low-density amorphous structure of InGaZnO₄ at 5.24 grams per cubic centimetre, In atom (neighbours O at 2.06, 2.08, 2.16, 2.16 and 2.23 Å; nearest metal In at 3.21 Å; 4.41 Å from the defect) at an O vacancy (charge +1; the missing O was bonded to 1 In and 2 Zn; nearest metals Zn at 2.0 Å, In at 2.2 Å, Zn at 2.9 Å, Ga at 3.1 Å and Ga at 3.3 Å) by HSE06 on r2SCAN geometries (remark: not checked against measurements; a learned potential made the glass; it may ionize in a larger cell; this method's Ga and In couplings were 30 to 70% too small in two measured radicals; the isotropic part lacks core polarization; this form is never the stable one in HSE06) => Fermi contact term for ¹¹⁵In 261 MHz, smallest-magnitude eigenvalue of the In-115 hyperfine matrix 259 MHz, ¹¹⁵In hyperfine coupling tensor principal component (intermediate in magnitude) 260 MHz, largest-magnitude eigenvalue of the In-115 hyperfine matrix 263 MHz